Simulation summary

According to r²SCAN, a substitutional Au impurity at the Ru site in CaRu2Ga3 (Cmcm) (1 in 8) has a substitution energy of -0.2 eV.